Computed values

formula & symmetry & system & theory & remark & surface energy [J/m²] \\
\hline
potassium calcium bismuth iodide (KCaBiI6) & No. 149 & (11-20) face, 7.9 Å film & hybrid DFT (HSE06) & - & 0.14 \\
Ti3Mo2 & R-3m & (0001) surface, 13.7 Å film & DFT (r2SCAN) & - & 2.45 \\
scandium nickel aluminum silicide (Sc2NiAl4Si2) & No. 139 & (101) face, 7.8 Å film & vdW-DF3-opt2 & doubtful: it includes the strain energy of another functional's geometry & 1.55 \\
BiClO2Pb & No. 63 & (110) face, 15.3 Å film & DFT (PBEsol) & - & 0.43 \\
Ti-Co-Ag-Al compound TiCoAgAl & No. 99 & (110) face, 12.1 Å film & SOGGA & doubtful: it includes the strain energy of another functional's geometry & 1.75 \\
Nb-Ru compound NbRu3 & No. 139 & (100) face, 5.8 Å film & HSE03 & doubtful: it includes the strain energy of another functional's geometry & 3.02 \\
Ru-Cu-Al compound RuCuAl2 & No. 225 & (110) face, 6.3 Å film & r2SCAN+SOC & doubtful: it includes the strain energy of another functional's geometry & 1.57 \\
RuCoGaGe & F-43m & (110) surface, 6.2 Å film & DFT (r2SCAN) & - & 1.29 \\